formula, functional, Ta–H internuclear separation for the new bond in the first-listed product [Å], Mayer bond order of the new Ta-H bond in the first product, Ta Hirshfeld charge (first product) [e], r(Ge–Cl) for the bond formed in the second product [Å], BO_Mayer(Ge–Cl) of the new bond in product 2, Hirshfeld charge on Ge in the second product [e]
homogeneous gas reaction in which Ta(CH₃)₃Cl₂ and GeH₄ swap ligands to yield TaH(CH₃)₃Cl and GeH₃Cl, ωB97X-D3(BJ), 1.75, 0.96, 0.65, 2.15, 1.01, 0.33